DFT results

compound	space group	case	functional	remark	result	measured
Ca$_{2}$Pt$_{2}$Zn	Immm	-	LDA	-	electronic density of states near the Fermi level (within about 0.2 eV) 0.410 states/eV per atom	-
TiMnFe4	F-43m	-	r2SCAN	doubtful	electronic density of states near the Fermi level (within about 0.2 eV) 0.427 states/eV per atom; spin polarization near E$_{F}$ 39.16 %; largest atomic spin magnetic moment 3.599 μ_B	-
Ag$_{2}$Cd$_{3}$Sn	C2/m	-	optB88-vdW	-	electronic density of states near the Fermi level (within about 0.2 eV) 0.329 states/eV per atom	-
Al$_{3}$Ca$_{2}$MgNi$_{4}$	P$\bar{4}$m2	under uniaxial strain of +0.8% in the [001] direction	SCAN	doubtful	electronic density of states near the Fermi level (within about 0.2 eV) 0.567 states/eV per atom	-
CrNi$_{2}$Te$_{4}$	C2/m	-	PBEsol	-	electronic density of states near the Fermi level (within about 0.2 eV) 0.647 states/eV per atom; spin polarization near E$_{F}$ 0.55 %; largest atomic spin magnetic moment 2.251 μ_B	-
Ag$_{6}$CaGa$_{2}$	P4/mmm	-	HSEsol+SOC	doubtful: the k-mesh, or the interpolation on it, may be too coarse	electronic density of states near the Fermi level (within about 0.2 eV) 0.241 states/eV per atom	-
AlFeMnMo	F$\bar{4}$3m	-	HSE06	-	electronic density of states near the Fermi level (within about 0.2 eV) 0.046 states/eV per atom	-
Hf2NbGa2	P4/mbm	on the lattice of Ta2NbGa2	PBEsol	-	electronic density of states near the Fermi level (within about 0.2 eV) 0.752 states/eV per atom; VRH shear modulus G 112.5 GPa; Hill Young's modulus E$_{H}$ 286.9 GPa; elastic constant C$_{11}$ 351.8 GPa; elastic constant C$_{12}$ 143.8 GPa; elastic constant C$_{13}$ 159.3 GPa	-
RuCo	Pmma	-	r2SCAN	-	electronic density of states near the Fermi level (within about 0.2 eV) 1.048 states/eV per atom; mean carrier speed at the Fermi energy 3.338 10⁵ m/s; spin polarization near E$_{F}$ 1.59 %; largest atomic spin magnetic moment 1.422 μ_B	-
ZrPtSe2Te2	Cm	-	LDA	-	electronic density of states near the Fermi level (within about 0.2 eV) 0.247 states/eV per atom	-
Au$_{3}$GdLi$_{2}$	P4/mmm	-	PBEsol+U	-	electronic density of states near the Fermi level (within about 0.2 eV) 0.451 states/eV per atom; spin polarization near E$_{F}$ 15.09 %; largest atomic spin magnetic moment 7.188 μ_B	-
Cu$_{2}$NbPt$_{5}$	I4/mmm	-	r2SCAN	doubtful: the average over energy may be far from the value at the Fermi level itself, and can even change the other way	electronic density of states near the Fermi level (within about 0.2 eV) 0.425 states/eV per atom	-
Ge$_{2}$NpRh$_{2}$	I4/mmm	-	LDA	-	electronic density of states near the Fermi level (within about 0.2 eV) 2.205 states/eV per atom; spin polarization near E$_{F}$ 78.14 %; largest atomic spin magnetic moment 3.518 μ_B	-
Co$_{2}$Ga$_{2}$HfIr$_{2}$Mn	P$\bar{4}$m2	-	PBEsol	-	electronic density of states near the Fermi level (within about 0.2 eV) 0.235 states/eV per atom; spin polarization near E$_{F}$ 60.98 %; largest atomic spin magnetic moment 3.054 μ_B; magnetocrystalline anisotropy energy (MAE, easy axis positive) -0.102 meV atom⁻¹; magnetocrystalline anisotropy constant K (K > 0 for an easy axis) -1.211 MJ/m³; orbital moment m$_{orb}$ of the most strongly magnetic element 0.055 μ_B	-
CoCr$_{3}$	Pm$\bar{3}$n	-	MS-PBEl	-	electronic density of states near the Fermi level (within about 0.2 eV) 1.018 states/eV per atom; spin polarization near E$_{F}$ -3.98 %; largest atomic spin magnetic moment 1.209 μ_B	-
Ge$_{2}$NiTa$_{2}$	C2/m	-	LDA	-	electronic density of states near the Fermi level (within about 0.2 eV) 0.260 states/eV per atom	-
Cu$_{2}$Ni$_{3}$Sn$_{2}$	C2/m	at p = 3 GPa	vdW-DF2	-	electronic density of states near the Fermi level (within about 0.2 eV) 0.613 states/eV per atom	-
AgCuGaY	F$\bar{4}$3m	-	PBEsol	-	electronic density of states near the Fermi level (within about 0.2 eV) 0.330 states/eV per atom; mean carrier speed at the Fermi energy 7.127 10⁵ m/s; VRH shear modulus G 8.41 GPa; Hill Young's modulus E$_{H}$ 24.52 GPa; elastic constant C$_{11}$ 116.2 GPa; elastic constant C$_{12}$ 86.86 GPa	-
Sc3CoGa3Ge2	P-62m	-	WC	-	electronic density of states near the Fermi level (within about 0.2 eV) 0.302 states/eV per atom	-
Co$_{2}$LiSc$_{4}$	R$\bar{3}$m	-	HSE06	doubtful: it relaxed to a cell whose proportions differ from the given one's by over 8%	electronic density of states near the Fermi level (within about 0.2 eV) 0.532 states/eV per atom; VRH shear modulus G 24.95 GPa; Hill Young's modulus E$_{H}$ 67.93 GPa; elastic constant C$_{11}$ 117.0 GPa; elastic constant C$_{12}$ 64.32 GPa; elastic constant C$_{13}$ 59.49 GPa	-
HfSi$_{4}$WZr$_{2}$	Pmm2	-	optB88-vdW	-	electronic density of states near the Fermi level (within about 0.2 eV) 0.503 states/eV per atom	-
Zr2Ni3Cu3	R32	-	TPSS	-	electronic density of states near the Fermi level (within about 0.2 eV) 0.434 states/eV per atom	-
CoPd	P4/nmm	-	HSE06	-	electronic density of states near the Fermi level (within about 0.2 eV) 0.393 states/eV per atom; spin polarization near E$_{F}$ -47.40 %; largest atomic spin magnetic moment 2.131 μ_B	CoPd (phase not stated): ordered moment = 2 μB (for Co, neutron diffraction)
LuRu2GeSi	I4mm	on the lattice of LaRu2GeSi	r2SCAN	-	electronic density of states near the Fermi level (within about 0.2 eV) 0.494 states/eV per atom	-